At the DFT-HSE06 level, a silicon dopant on a hafnium site next to a tin dopant on a hafnium site (Si_Hf–Sn_Hf) in monoclinic hafnia (lowest-energy structure taken separately for each charge) (remark: the supercell may bias an open shell's anisotropy; not checked against measurements) shows a defect level E(+1/0) − Ev, hydrostatic strain with ΔV/V₀ = -1.5% of 0.763 eV, a defect level E(+1/0) − Ev, hydrostatic strain with ΔV/V₀ = +1.5% of 0.832 eV, a (+1/0) charge transition level above the VBM at -2% biaxial strain in the (001) plane of 0.704 eV, a (+1/0) charge transition level above the VBM at +2% biaxial strain in the (001) plane of 0.947 eV, a CTL (+1/0) referenced to the valence band edge at -1% strain, uniaxial loading along [100] of 0.786 eV and a CTL (+1/0) referenced to the valence band edge at +1% strain, uniaxial loading along [100] of 0.791 eV.